According to SCAN, Ba2ZrTiO6 (P4/mmm) (remark: doubtful) has a hole eff. mass (directional harmonic avg.) of 1.298 mₑ. At the PBEsol0 level, orthorhombic ZnCaSrP2 (Cmc21, orthorhombic) shows a calculated electronic band gap of 2.17 eV.